Calculated properties

compound & space group & system & functional & remark & result \\
\hline
Mg2Al2Se5 & P-3m1 & - & r2SCAN+rVV10 and r2SCAN & - & centre of the most intense infrared absorption band 285 1/cm; absolute infrared intensity of the most intense band 1289 km/mol; total IR intensity 3214 km/mol; maximum polar LO phonon wavenumber 480 1/cm \\
3R-molybdenum ditelluride & - & - & r2SCAN with spin–orbit coupling & The undoped crystal's own electrons and holes change the coefficient by 10 μV/K or more up to 10¹⁹ per cm³ at 900 K, and the second set's often at heavier doping and lower temperature too. Those values hang on the gap, and on giving electrons and holes the same relaxation time. r2SCAN usually makes a gap too narrow. HSE06 gives these bands a gap of 1.18 eV & undoped Seebeck coefficient at 600 K in the density-of-states scattering model 6 μV/K; undoped Seebeck coefficient at 900 K in the density-of-states scattering model 14 μV/K \\
hexagonal gadolinium indate & - & - & DFT-PBEsol & - & maximum polar LO phonon wavenumber 614 1/cm \\
Cu$_{2}$GeO$_{3}$ & Imm2 & - & DFT-HSE06 & - & optical permittivity ε$_{opt}$ 4.46; optical index n 2.11; linear birefringence 0.062; sub-gap reflectivity R 0.128; electronic polarizability volume 9.09 Å³ per formula unit \\
Ba3CuPtO6 & C2/c & at 300 K & DFT-r2SCAN & - & third-order force as a percentage of the second-order force for classical thermal displacements 16; four-phonon percentage of the total scattering rate of heat-carrying phonons 3; percentage of lattice thermal conductivity from wave-like tunnelling 7 \\
MgTiRhGa & F$\bar{4}$3m & - & DFT-r2SCAN & signs depend on the cell's orientation & piezoelectric constant d14 -6.3 pC/N \\
antiperovskite Fe$_{3}$RhN & - & - & DFT-PBEsol & - & electron-phonon resistivity at 300 K 29.0 μΩ cm \\
Na2SO4 & Cmcm & holes & r2SCAN with spin–orbit coupling & - & peak τ-scaled power factor σS²/τ at 300 K 7.4 ×10¹⁰ W/(m K² s); peak τ-scaled power factor σS²/τ at 600 K 15 ×10¹⁰ W/(m K² s); peak τ-scaled power factor σS²/τ at 900 K 17 ×10¹⁰ W/(m K² s) \\
SrMg$_{3}$TiN$_{4}$ & Cm & - & DFT-r2SCAN & - & one-dimensional rms displacement of Sr atoms at 0 K 0.042 Å; one-dimensional rms displacement of Mg atoms at 0 K 0.049 Å; one-dimensional rms displacement of Ti atoms at 0 K 0.037 Å; one-dimensional rms displacement of N atoms at 0 K 0.056 Å \\
Ca2SnTe3 & Immm & - & r2SCAN with spin–orbit coupling & The undoped crystal's own electrons and holes change the coefficient by 10 μV/K or more up to 10¹⁸ per cm³ at 900 K, and the second set's often at heavier doping and lower temperature too. Those values hang on the gap, and on giving electrons and holes the same relaxation time. r2SCAN usually makes a gap too narrow. HSE06 gives these bands a gap of 1.51 eV & undoped Seebeck coefficient at 600 K in the density-of-states scattering model -708 μV/K; undoped Seebeck coefficient at 900 K in the density-of-states scattering model -484 μV/K \\
ZnInAlSe4 & I-4 & - & r2SCAN and r2SCAN+rVV10 & - & maximum Pockels coefficient r$_{max}$ 3.80 pm/V; maximum electro-optic figure of merit n³r 59.0 pm/V; max. EO figure of merit n³r/ε$_{r}$ (ε$_{r}$ parallel to the field) 6.35 pm/V \\
La2NSeF & C2/m & at 300 K & DFT-r2SCAN & - & median heat-carrier speed in the most thermally conductive direction 1.6 km s⁻¹; median lifetime of heat-carrying phonons along the direction of highest thermal conductivity 7.7 ps \\
YWN$_{3}$ & P2$_{1}$/m & - & DFT-r2SCAN & - & electron–LO-phonon coupling constant α$_{e}$ 1.18; conduction-band polaron binding energy 84 meV; electron effective mass including polaronic renormalisation 0.80 mₑ; average longitudinal optical (LO) phonon energy 71 meV \\
Na$_{2}$Sn(C$_{2}$O$_{4}$)$_{2}$ & C2/c & - & DFT-r2SCAN & without LO-TO splitting & ω$_{max}$(Γ) 1677 1/cm \\
Cs$_{3}$Cu$_{2}$Br$_{5}$ & Pnma & - & r2SCAN+rVV10 & without LO-TO splitting & ω$_{max}$(Γ) 238 1/cm \\
Y3MgAlS7 & P63 & holes & r2SCAN with spin–orbit coupling & - & Seebeck coefficient at 300 K and a carrier concentration of 1e+18 cm⁻³ 509 μV/K; Seebeck coefficient at 300 K and a carrier concentration of 1e+19 cm⁻³ 317 μV/K; Seebeck coefficient at 300 K and a carrier concentration of 1e+20 cm⁻³ 160 μV/K; Seebeck coefficient at 300 K and a carrier concentration of 1e+21 cm⁻³ 43 μV/K \\